PET-MAD-S 1.6 (machine-learned potential) gives orthorhombic BaLa3Te4 [Cmmm, #65] (remark: without LO-TO splitting) a top optical phonon of 142 cm-1.